We ran a collision-limit estimate on CCSD(T)//PBE0-D3(BJ) on the gas-phase reaction BH2Et → BHEt + H (remark: not checked against measurements) and found that its log10 of the upper-bound first-order rate constant (s⁻¹) in the high-pressure limit at 200 °C is -31.1, its log10 of the upper-bound first-order rate constant (s⁻¹) in the high-pressure limit at 300 °C is -22.7 and its log10 of the upper-bound first-order rate constant (s⁻¹) in the high-pressure limit at 400 °C is -16.8.

We ran a collision-limit estimate on CCSD(T)//PBE0-D3(BJ) on the gas-phase reaction Zn(OMe)2 → Zn(OMe) + OMe (remark: not checked against measurements) and found that its log10 of the upper-bound first-order rate constant (s⁻¹) in the high-pressure limit at 200 °C is -21.1, its log10 of the upper-bound first-order rate constant (s⁻¹) in the high-pressure limit at 300 °C is -14.1 and its log10 of the upper-bound first-order rate constant (s⁻¹) in the high-pressure limit at 400 °C is -9.3.

When the gas-phase reaction [Zn(SiH3)2]2 → 2 Zn(SiH3)2 is calculated with a collision-limit estimate on CCSD(T)//PBE0-D3(BJ) (remark: not checked against measurements; at the collision or kT/h limit), the log10 of the upper-bound first-order rate constant (s⁻¹) in the high-pressure limit at 400 °C is 13.1.

We ran a collision-limit estimate on ωB97M(2)//PBE0-D3(BJ) on the gas-phase reaction HfCl3I → HfCl2I + Cl (remark: not checked against measurements) and found that its log10 of the upper-bound first-order rate constant (s⁻¹) in the high-pressure limit at 200 °C is -38.2, its log10 of the upper-bound first-order rate constant (s⁻¹) in the high-pressure limit at 300 °C is -28.6 and its log10 of the upper-bound first-order rate constant (s⁻¹) in the high-pressure limit at 400 °C is -21.8.

We ran a collision-limit estimate on CCSD(T)//PBE0-D3(BJ) on the gas-phase reaction TaCl2(OH)3 → TaCl2(OH)2 + OH (remark: not checked against measurements) and found that its log10 of the upper-bound first-order rate constant (s⁻¹) in the high-pressure limit at 200 °C is -32.5, its log10 of the upper-bound first-order rate constant (s⁻¹) in the high-pressure limit at 300 °C is -23.7 and its log10 of the upper-bound first-order rate constant (s⁻¹) in the high-pressure limit at 400 °C is -17.6.

We ran a collision-limit estimate on ωB97M(2)//PBE0-D3(BJ) on the gas-phase reaction ZrMe(NMe2)3 → Zr(NMe2)3 + Me (remark: not checked against measurements) and found that its log10 of the upper-bound first-order rate constant (s⁻¹) in the high-pressure limit at 200 °C is -16.3, its log10 of the upper-bound first-order rate constant (s⁻¹) in the high-pressure limit at 300 °C is -10.3 and its log10 of the upper-bound first-order rate constant (s⁻¹) in the high-pressure limit at 400 °C is -6.1.

When the gas-phase reaction CrBr → Cr + Br is calculated with a collision-limit estimate on ωB97M-V//PBE0-D3(BJ) (remark: not checked against measurements), the log10 of the upper-bound first-order rate constant (s⁻¹) in the high-pressure limit at 200 °C is -20.7, the log10 of the upper-bound first-order rate constant (s⁻¹) in the high-pressure limit at 300 °C is -14.6 and the log10 of the upper-bound first-order rate constant (s⁻¹) in the high-pressure limit at 400 °C is -10.3.

We ran a collision-limit estimate on CCSD(T)//PBE0-D3(BJ) on the gas-phase reaction B(CF3)Cl2 → BCl2 + CF3 (remark: not checked against measurements) and found that its log10 of the upper-bound first-order rate constant (s⁻¹) in the high-pressure limit at 200 °C is -27.3, its log10 of the upper-bound first-order rate constant (s⁻¹) in the high-pressure limit at 300 °C is -19.3 and its log10 of the upper-bound first-order rate constant (s⁻¹) in the high-pressure limit at 400 °C is -13.7.

When the gas-phase reaction MoOF4 → MoF4 + O is calculated with a collision-limit estimate on ωB97M-V//PBE0-D3(BJ) (remark: not checked against measurements; unsure, as CCSD(T) disagrees), the log10 of the upper-bound first-order rate constant (s⁻¹) in the high-pressure limit at 200 °C is -41.7, the log10 of the upper-bound first-order rate constant (s⁻¹) in the high-pressure limit at 300 °C is -31.2 and the log10 of the upper-bound first-order rate constant (s⁻¹) in the high-pressure limit at 400 °C is -23.8.

We ran a collision-limit estimate on r2SCAN-D4//PBE0-D3(BJ) on the gas-phase reaction ReBr3 → ReBr2 + Br (remark: not checked against measurements) and found that its log10 of the upper-bound first-order rate constant (s⁻¹) in the high-pressure limit at 200 °C is -15.3, its log10 of the upper-bound first-order rate constant (s⁻¹) in the high-pressure limit at 300 °C is -10.0 and its log10 of the upper-bound first-order rate constant (s⁻¹) in the high-pressure limit at 400 °C is -6.2.

When the gas-phase reaction SbMe2(NH2) → SbMe2 + NH2 is calculated with a collision-limit estimate on CCSD(T)//PBE0-D3(BJ) (remark: not checked against measurements), the log10 of the upper-bound first-order rate constant (s⁻¹) in the high-pressure limit at 200 °C is -12.3, the log10 of the upper-bound first-order rate constant (s⁻¹) in the high-pressure limit at 300 °C is -7.1 and the log10 of the upper-bound first-order rate constant (s⁻¹) in the high-pressure limit at 400 °C is -3.5.

We ran a collision-limit estimate on ωB97M(2)//PBE0-D3(BJ) on the gas-phase reaction IrCp(C4H6) → Ir(C4H6) + Cp (C4H6: butadiene) (remark: not checked against measurements) and found that its log10 of the upper-bound first-order rate constant (s⁻¹) in the high-pressure limit at 200 °C is -41.0, its log10 of the upper-bound first-order rate constant (s⁻¹) in the high-pressure limit at 300 °C is -30.2 and its log10 of the upper-bound first-order rate constant (s⁻¹) in the high-pressure limit at 400 °C is -22.6.